Computed values

When intermetallic TaTiCo₂ (P2₁/m) is calculated with PBEsol, the density of states N(E) averaged over approximately EF ± 0.2 eV is 0.794 states/eV per atom.
We ran LDA on magnesium yttrium nickel silicide (MgY₂Ni₄Si₃) (P4̄m2) and found that its density of states N(E) averaged over approximately EF ± 0.2 eV is 0.660 states/eV per atom.
When intermetallic YV₂Ru₃ (P4/mmm) (cell parameters taken from YNb₂Ru₃) is calculated with PBEsol, the density of states N(E) averaged over approximately EF ± 0.2 eV is 0.995 states/eV per atom.
We ran r2SCAN on lanthanum rhodium copper germanide (La₂RhCuGe₄) (Amm2) and found that its density of states N(E) averaged over approximately EF ± 0.2 eV is 0.368 states/eV per atom.
We ran PBEsol on W and found that its density of states N(E) averaged over approximately EF ± 0.2 eV is 0.460 states/eV per atom and its mean Fermi speed is 8.081 10⁵ m/s.
When intermetallic ScZr₂Ag₃Al₃ (Amm2) is calculated with r2SCAN, the density of states N(E) averaged over approximately EF ± 0.2 eV is 0.487 states/eV per atom.
We ran MS-PBEl on intermetallic La₂Cu₆Ga (P3̄m1) and found that its density of states N(E) averaged over approximately EF ± 0.2 eV is 0.498 states/eV per atom.
We ran LDA on Zr5S4 (I4/m) and found that its density of states N(E) averaged over approximately EF ± 0.2 eV is 0.736 states/eV per atom.
When Ta3Nb2Ni (Cmmm) (on the lattice of Ta3V2Ni) is calculated with SCAN+rVV10, the density of states N(E) averaged over approximately EF ± 0.2 eV is 0.758 states/eV per atom.
When intermetallic Fe₃Co₂Mn (P3̄m1) is calculated with r2SCAN, the density of states N(E) averaged over approximately EF ± 0.2 eV is 0.672 states/eV per atom, the spin polarisation in the vicinity of the Fermi level is -58.49 % and the maximum spin magnetic moment on a single atom is 3.186 μB.
We ran PBEsol on intermetallic Co₄Pd₃Cu (Immm) and found that its density of states N(E) averaged over approximately EF ± 0.2 eV is 1.013 states/eV per atom, its spin polarisation in the vicinity of the Fermi level is -77.81 % and its maximum spin magnetic moment on a single atom is 1.839 μB.
When intermetallic Fe₂Pt₅Ni₃ (C2/m) (+2% uniaxial deformation along [010]) is calculated with BEEF-vdW, the density of states N(E) averaged over approximately EF ± 0.2 eV is 0.962 states/eV per atom, the spin polarisation in the vicinity of the Fermi level is -47.63 % and the maximum spin magnetic moment on a single atom is 2.967 μB.
When La2Cr2CSi2 (I4/mmm) (at 2 GPa) is calculated with LDA, the density of states N(E) averaged over approximately EF ± 0.2 eV is 0.906 states/eV per atom.
When Ir3Co4Ni (P4mm) is calculated with PBEsol, the density of states N(E) averaged over approximately EF ± 0.2 eV is 1.327 states/eV per atom, the spin polarisation in the vicinity of the Fermi level is -16.80 %, the maximum spin magnetic moment on a single atom is 1.658 μB and the orbital moment of the most magnetic element is 0.058 μB.
We ran LDA on tantalum nickel boride (TaNi₂B₄) (Immm) (pressurized to 4.5 GPa) and found that its density of states N(E) averaged over approximately EF ± 0.2 eV is 0.386 states/eV per atom.
When VIrRhCo (Pmmm) (at 8 GPa) is calculated with PBEsol, the density of states N(E) averaged over approximately EF ± 0.2 eV is 0.589 states/eV per atom and the mean Fermi speed is 4.257 10⁵ m/s.
We ran optB88-vdW on GeC (P-6m2) and found that its density of states N(E) averaged over approximately EF ± 0.2 eV is 0.375 states/eV per atom and its mean Fermi speed is 9.734 10⁵ m/s.
When intermetallic TaMoRu₃Co₃ (P4̄m2) (sheared by +1.5% between the [100] and [001] axes) is calculated with LDA, the density of states N(E) averaged over approximately EF ± 0.2 eV is 0.918 states/eV per atom, the E(ε) − E(0) is 1.886 meV atom⁻¹ and the τ is 3.115 GPa.
We ran LDA on Ti5Ge2Si3 (P2/m) (at 4.5 GPa) (remark: doubtful) and found that its density of states N(E) averaged over approximately EF ± 0.2 eV is 0.556 states/eV per atom.
When intermetallic Hf₈Cr (I4/mmm) (cell parameters taken from Nb₈Cr) is calculated with HSE06, the density of states N(E) averaged over approximately EF ± 0.2 eV is 0.993 states/eV per atom.
When Pd2GeSi (Pmma) is calculated with r2SCAN, the density of states N(E) averaged over approximately EF ± 0.2 eV is 0.231 states/eV per atom.
We ran LAK on intermetallic Mn₄NiAl₅ (P4/mmm) and found that its density of states N(E) averaged over approximately EF ± 0.2 eV is 0.515 states/eV per atom, its spin polarisation in the vicinity of the Fermi level is -14.71 % and its maximum spin magnetic moment on a single atom is 3.033 μB.
When TaRuCo2 (P4/mmm) (+2.4% uniaxial strain along [100]) is calculated with BEEF-vdW, the density of states N(E) averaged over approximately EF ± 0.2 eV is 1.086 states/eV per atom, the mean Fermi speed is 3.055 10⁵ m/s, the E(ε) − E(0) is 4.505 meV atom⁻¹ and the tension-positive uniaxial stress is 4.707 GPa.
We ran LDA on intermetallic MoNi₅ (Cmmm) and found that its density of states N(E) averaged over approximately EF ± 0.2 eV is 0.903 states/eV per atom.